With MACE-MPA-0 (machine-learned potential), we obtain for a 2D form of Sn4Se3STe4 an E_mix (reference: SnSeTe and SnSTe sheets of the same type) of 0.515 meV atom⁻¹.